Computed values

tetragonal Ni₉ZnSn₂ [P4/mmm]
functional: DFT-r2SCAN
N(E) within ~0.4 eV of EF: 0.726 states/eV per atom
spin polarization near the Fermi level: -40.91 %
isotropic shear modulus μ (Hill approximation): 84.21 GPa
Young's modulus E in the Hill approximation: 219.7 GPa
C11: 263.6 GPa
C12: 147.4 GPa

Mg2Mo4NiRh5 [I4/mmm], +2% biaxial strain in the (001) plane, other dimensions held
functional: DFT-PBEsol
N(E) within ~0.4 eV of EF: 0.732 states/eV per atom
average in-plane stress (σxx + σyy)/2 (tensile > 0): 8.987 GPa

HfRuRhIn [F-43m]
functional: DFT-r2SCAN
remark: doubtful
N(E) within ~0.4 eV of EF: 0.177 states/eV per atom

hcp Sc
functional: DFT-PBEsol
N(E) within ~0.4 eV of EF: 1.702 states/eV per atom

orthorhombic Ta₅TiSi₈ [Amm2]
functional: AM05
N(E) within ~0.4 eV of EF: 0.428 states/eV per atom

tetragonal Mn₂Hf₂CSi₂ [I4/mmm], ferromagnetically ordered
functional: DFT-PBEsol
N(E) within ~0.4 eV of EF: 0.667 states/eV per atom
spin polarization near the Fermi level: -13.65 %
largest atomic spin magnetic moment: 0.730 μB

tetragonal Cu₂InO₄ [I4₁/a]
functional: DFT-r2SCAN
remark: doubtful: the average over energy may be far from the value at the Fermi level itself, and can even change the other way
N(E) within ~0.4 eV of EF: 0.272 states/eV per atom

orthorhombic ZrTaNbMoS₈ [Pmm2]
functional: TM
remark: doubtful: a missing or small moment may come from starting with too little spin, or none
N(E) within ~0.4 eV of EF: 0.518 states/eV per atom
largest atomic spin magnetic moment: 0.001 μB

Ni3Ti-type TiPt₃
functional: DFT-PBEsol
N(E) within ~0.4 eV of EF: 0.560 states/eV per atom

orthorhombic BaPdRhGe₂ [F222], I4̄m2 ordering
functional: DFT-PBEsol
N(E) within ~0.4 eV of EF: 0.607 states/eV per atom

Nb2SSeTe2 [P3m1], P3m1 order with 31% unlike pairs
functional: DFT (LDA)
N(E) within ~0.4 eV of EF: 0.762 states/eV per atom

BaPb2Ag3O6 [C2/m]
functional: DFT-r2SCAN
N(E) within ~0.4 eV of EF: 0.231 states/eV per atom

monoclinic Ba₅YC₆ [C2/m], +0.75% [010] uniaxial strain
functional: DFT-PBEsol
N(E) within ~0.4 eV of EF: 1.122 states/eV per atom
strain energy: 0.074 meV per atom
uniaxial normal stress (compression negative): 0.173 GPa

orthorhombic La₂Cu₂O₅ [Pbam], under biaxial strain of +0.8% in the (100) plane
functional: DFT-PBEsol
N(E) within ~0.4 eV of EF: 0.245 states/eV per atom
strain energy: 0.898 meV per atom
average in-plane stress (σxx + σyy)/2 (tensile > 0): 1.531 GPa

rhombohedral Nb₄WSe₁₀ [R3m], under biaxial strain of -1.5% in the (0001) plane
functional: rVV10
N(E) within ~0.4 eV of EF: 0.618 states/eV per atom
strain energy: 5.715 meV per atom
average in-plane stress (σxx + σyy)/2 (tensile > 0): -2.800 GPa

rhombohedral Ag₆SeO₆ [R3̄], under biaxial strain of +2% in the (112̄0) plane
functional: DFT-PBEsol
N(E) within ~0.4 eV of EF: 0.228 states/eV per atom
strain energy: 2.212 meV per atom
average in-plane stress (σxx + σyy)/2 (tensile > 0): 1.394 GPa